Formula	Space group	Case	Method	Remark	Ionization energy [eV]	measured
NaNbO3	R3c	(11-20) surface, 10.8 Å film	DFT (LDA)	-	6.87	-
InGaSSe	P3m1	sheet, 1 layer	PBE+D3(BJ)	-	5.78	-
Sn3SSe3Te2	-	isolated sheet	DFT (LDA)	doubtful	5.61	-
KScO2	R-3m	(11-20) surface, 4.8 Å film	DFT-PBEsol	-	3.37	-
SnO2	P3121	(0001) surface, 6.3 Å film	DFT (r2SCAN)	-	8.19	SnO2 (P42/mnm): ionisation energy = 7.9 eV
Zn2SnO4	Pbam	(010) surface, 14.6 Å film	DFT (r2SCAN)	-	6.38	Zn2SnO4 (Fd-3m): ionisation energy = 7.94 eV
monoclinic InGaO3	C2/m	(100) face, 6.5 Å thin film	PBEsol+D3(BJ)	-	6.74	-
Cs3CoF6	Fm-3m	(110) surface, 6.8 Å film	DFT-PBE	not the ground state	4.48	-